Calculated properties

compound; space group; case; functional; theoretical band gap [eV]
tetragonal Bi2TaVO8; I-4m2, no. 119; (1+1) SL; optB88-vdW; 2.95